Computed values

crystal, space group, system, theory, result
Nb4WC2N3, P-6m2, "Bi substituting for W, 1 in 4", HSE06, energy of substitution 6.97 eV
RbPS3, Immm, "neutral P vacancy, 40-atom cell, from the pure elements", r2SCAN, ΔE_f 2.26 eV
MgSc2Pd3, No. 123, -, LDA, volume 16.3 Å³ per atom
cadmium germanium nitride(110) surface, No. 122, slab thickness = 3.5 Å, PBEsol+D3(BJ), electron affinity χ 4.13 eV